Crystal & Symmetry & Case & Theory & Remark & Result \\
\hline
a-InGaZnO4 (cooling rate 3 K/ps) & - & O atom (bonded to 3 In and 1 Zn at 1.89 to 2.29 Å), quenched structure 7, no defects & r2SCAN meta-GGA & such values missed their lab check; a learned potential made the glass & C_Q (e²qQ/h) of ¹⁷O 1.19 MHz; η (EFG) 0.33 \\
amorphous MgSiO3 & - & reaction Si-O + HF → Si-F + H-O of one molecule with one Si-O bond, at one 1.7 Å bond picked as typical, with the attacked Si bonded to 4 O, and the leaving O to 2 Si and 1 Mg at angles of 110° and 111° to the bond & rev-vdW-DF2 on r2SCAN+rVV10 geometries & the same calculation in r2SCAN+rVV10 missed its lab check on reaction energies; a learned potential made the glass; other bonds change too; the search is unsure in glasses with a metal; the search may have missed a lower form & energy of reaction from the separated gas molecule and glass, negative when energetically favored -0.88 eV \\
Si(110) with H termination away from the reaction site & - & reaction SiH2I2(g) → SiH2I* + I* (dissociative adsorption) at two bonded surface atoms (bare Si and bare Si), surface supercell of 1.25 nm² & r2SCAN+rVV10 & this method missed its lab check on barriers; no saddle was found; the barrier from the intact adsorbed state is unknown & E_a from the start of the path 0.00 eV \\
bare m-HfO2(-111) surface & - & C atom (bonded to 3 H and N; C-N 1.49 Å) of intact adsorbed SiMe3(NMe2), areal coverage of 0.76 per square nanometer & PBEsol ΔSCF on r2SCAN+rVV10 geometries & not checked against measurements & C 1s binding energy shift vs. C bound to 3 H and N in gas-phase DMATMS -0.42 eV \\
Ru (ruthenium) & P6_3/mmc & free-standing 0.64 nm thick (0001) film, 3-atomic-layer slab, ordered H adsorption on the top side at a coverage of 7.9 × 10¹⁴ atoms/cm² & PBEsol on rescaled r2SCAN geometries & not checked against measurements & energy of adsorption per hydrogen atom from 1/2 H2, negative when bound, neglecting zero-point vibrations -0.71 eV \\
silanol-terminated α-quartz SiO2(0001) slab (geminal SiOH: 9.7 nm⁻²) & - & C atom (bonded to 3 H and C; one of 2 alike) of intact adsorbed AlMe2(OiPr), areal coverage of 0.70 per square nanometer & HSE06 ΔSCF on r2SCAN+rVV10 geometries & not checked against measurements & C 1s core-level shift with respect to C bound to 3 H and one C in gas-phase dimethylaluminum isopropoxide (DMAI) -0.46 eV \\
F-terminated amorphous Al2O3 (7.2 F nm⁻²) & - & reaction F* + HfCl4 → Cl* + HfFCl3, supercell area of 1.11 nm² & r2SCAN+rVV10 & one patch of a glass that a learned potential made; other bonds change too; the saddle may be that of another motion; the slab has a lower form & Bader partial charge on the reacting Al atom in the transition-state structure 2.57 e; Bader partial charge on the reacting F atom in the transition-state structure -0.74 e; Bader partial charge on the reacting Hf atom in the transition-state structure 2.51 e; Bader partial charge on the reacting Cl atom in the transition-state structure -0.80 e \\
molybdenum growth on Mo(110) by thermal ALD with sequential pulses of Mo((CH3)3CN)2Cl2 and H2 & - & doses: 10 Pa for 2 s then 100 Pa for 10 s, with 5 s purges & a mean-field microkinetic model on rev-vdW-DF2 (worse than guessing on published processes) & this model missed its lab check; the model has no sink for the precursor's carbon, so any that stays limits growth; no growth of Mo, with solid C favoured; that may be false, as this functional puts deposition too far uphill; not yet steady & net Mo deposition per ALD cycle at 300 °C 0.0081 atoms/nm² \\